{"formula": "HgBeTe2", "sg": "I-42d", "case": "(110) surface, against: CdTe", "xc": "band alignment (HSE06, as a correction to r2SCAN+rVV10)", "ΔEc relative to CdTe (HSE06) [eV]": 0.64, "HSE06 valence band offset (hole barrier) from CdTe [eV]": -0.33, "minimum band offset relative to CdTe (HSE06) [eV]": -0.33}